Computed values

| compound | symmetry | system | functional | remark | me* [m₀] | expt. |
|---|---|---|---|---|---|---|
| CuP2SbSe6 | C2 | - | LDA | - | 0.20 | - |
| NaBaZrBiO6 | F-43m | - | vdW-DF-C09 | - | 0.33 | - |
| ScAlO3 | R3c | - | LAK | doubtful | 3.71 | - |
| In5AlP6 | Pm | -2% biaxial strain in the (001) plane | PBE | - | 0.08 | - |
| AlB5N6 | P-62m | under uniaxial strain of +3% in the [1-100] direction | GFN1-xTB (tight binding) | doubtful: the result may have an error that comes from the set-up or the analysis | 1.54 | - |
| γ-Si3N4 | Fd-3m | (110)-plane biaxial strain: +1.6% | PBEsol | - | 0.38 | Si3N4 (amorphous): electron mass = 0.5 m_e (film, approximate value) |
| BiSb3S6 | - | sheet | PBE | - | 0.54 | - |
| Sn3GeO8 | Cmmm | -3% uniaxial strain along [001] | revPBE | - | 0.19 | - |
| Nowotny–Juza LiZnP | - | - | PBEsol | - | 0.31 | - |
| ordered ZnSn0.5Ge0.5O3 | C2/m | under uniaxial strain of +2% in the [001] direction | PBEsol | - | 0.22 | - |
| HgZn5Te6 | Pm | - | LDA | - | 0.06 | - |
| Ge2SbScTe5 | P3m1 | under uniaxial strain of +1% in the [1-100] direction | GLLB-SC | - | 0.20 | - |
| arsenopyrite FeAsS | - | +4.5% shear deformation between [100] and [010] | WC | doubtful | 0.82 | - |
| BaPb2As2O8 | P1 | (010)-plane biaxial strain: +1% | PBEsol | - | 0.48 | - |
| ordered ScGa0.5Al0.5O3 | P-6m2 | - | LDA | - | 0.58 | - |
| ordered Hf0.25Ti0.75O2 | P2 | (001)-plane biaxial strain: +3% | GLLB-SC | doubtful | 3.64 | - |